Q: What does HSE06+D3 give for BiInTe3 (space group R3m) (on the lattice of BiAsTe3)?
A: The theoretical E_gap is 0.21 eV.

Q: What does DFT (PBEsol) give for NbMo3S4Se4 (space group P-6m2)?
A: The theoretical E_gap is 0.00 eV.

Task: estimate the PBEsol+U result for AgAl3Pr (space group I4mm) (+0.75% biaxial strain in the (100) plane).
Answer: theoretical E_gap 0.00 eV

Q: What does DFT (PBEsol) give for Sc4AgZn2In (space group R-3m)?
A: The theoretical E_gap is 0.00 eV.

Q: What does B1WC give for NaLi2AcBi2 (space group P-3m1)?
A: The theoretical E_gap is 0.86 eV.

Task: estimate the HSE06 hybrid DFT result for 2H-BaNiO3 (-2% biaxial strain in the (11-20) plane).
Answer: theoretical E_gap 3.22 eV

Task: estimate the DFT (PBEsol) result for BiCoLa4Sb (space group Amm2) (+1.5% uniaxial strain along [100]).
Answer: theoretical E_gap 0.00 eV

Q: What does SCAN give for AsBa2In3Sb2Sr (space group Amm2)?
A: The theoretical E_gap is 0.00 eV.

Q: What does HSE06 hybrid DFT give for P2Pb3Se6 (space group P-3) (-1% uniaxial strain along [1-100])?
A: The theoretical E_gap is 1.29 eV.

Q: What does PBEsol+D3(BJ) give for AsNa6PS8 (space group Pm) (+1% uniaxial strain along [001])?
A: The theoretical E_gap is 2.17 eV.

Task: estimate the HSE06 hybrid DFT result for SeV (space group P63/mmc) (-1% biaxial strain in the (0001) plane) (remark: not the ground state; doubtful).
Answer: theoretical E_gap 1.32 eV

Task: estimate the HSE06 hybrid DFT result for Al3Ge2O14Sr3Ta (space group P321).
Answer: theoretical E_gap 5.91 eV

Task: estimate the DD-RSH-CAM result for NbO6Rb2Ta (space group Imm2) (+2.25% shear strain between [010] and [100]).
Answer: theoretical E_gap 4.78 eV

Q: What does BLYP give for Ge3NiPt2Zr3 (space group P3m1) (+1% biaxial strain in the (11-20) plane)?
A: The theoretical E_gap is 0.82 eV.

Q: What does DD-PBE0 give for O2Si (space group P6322)?
A: The theoretical E_gap is 10.26 eV.
When O2Si (phase not stated) is measured, the band gap is 9.0 eV (indirect).

Task: estimate the evGW@r2SCAN result for Ag3KRb2Sb2 (space group R-3m) (+1% biaxial strain in the (10-10) plane).
Answer: theoretical E_gap 2.10 eV

Task: estimate the r2SCAN0 result for CdBe4S2Se3 (space group Imm2).
Answer: theoretical E_gap 4.11 eV

Task: estimate the HSE06 hybrid DFT result for BiLi3Te4 (space group I4/mmm).
Answer: theoretical E_gap 0.00 eV

Q: What does r2SCAN meta-GGA give for AsBa2Cu2F2Sb (space group P4mm)?
A: The theoretical E_gap is 0.00 eV.

Q: What does HSE06 hybrid DFT give for SZn (space group P3m1)?
A: The theoretical E_gap is 3.41 eV.
In the lab, SZn (cubic, F-43m) shows a band gap of 3.68 eV (298 K).

Q: What does PBEsol+DMFT give for MnRh2Cd4 (space group P4/mmm)?
A: The theoretical E_gap is 0.00 eV.

Q: What does r2SCAN+rVV10 give for Hf3PtSe8 (space group P-3m1)?
A: The theoretical E_gap is 0.50 eV.

Q: What does DFT-LDA give for HfTi3O8 (space group Cm) (+2% biaxial strain in the (100) plane)?
A: The theoretical E_gap is 2.13 eV.

Q: What does r2SCAN meta-GGA give for TiCu5 (space group F-43m) (+0.5% uniaxial strain along [110])?
A: The theoretical E_gap is 0.00 eV.